Calculated properties

LaLu$_{3}$Co$_{4}$Si$_{4}$ in I4mm / PET-OMat-S (machine-learned potential) / transverse acoustic velocity v$_{T}$ in polycrystalline form 2.515 km/s / Debye temperature from elastic wave velocities 321.1 K
BaCaOsO$_{6}$ in P3 / MACE-MPA-0 (machine-learned potential) / transverse acoustic velocity v$_{T}$ in polycrystalline form 2.233 km/s / Debye temperature from elastic wave velocities 309.3 K
YSc2In2N5 in Cm / DFT-PBEsol / transverse acoustic velocity v$_{T}$ in polycrystalline form 4.201 km/s / Debye temperature from elastic wave velocities 600.2 K
Rb$_{2}$GeSeTe in P2$_{1}$/m / DFT-r2SCAN / transverse acoustic velocity v$_{T}$ in polycrystalline form 1.010 km/s / Debye temperature from elastic wave velocities 98.33 K